amorphous HfO2 with 6.7×10¹⁴ OH/cm², reaction O-H* + Hf(MeCp)2Me2 → O-Hf(MeCp)2Me* + CH4 (Hf(MeCp)2Me2 = dimethylbis(methylcyclopentadienyl)hafnium) at a full inhibitor layer of butanethiol (bound by BuSH + OH* → C4H9S* + H2O; 3.3 per nm²), less one molecule per cell,, 1.19 nm² cell by ωB97M-V//r²SCAN+rVV10 (remark: not checked against measurements; one patch of a glass that a learned potential made) -> E_TS relative to the separated reactants -0.56 eV, surface reaction barrier starting from the adsorbed state 0.46 eV, ΔE_TS, inhibited minus uninhibited surface, each at its best site -0.12 eV, reaction energy from the separated reactants to the adsorbed products -2.88 eV, ΔE_rxn (separated reactants → separated products) -2.75 eV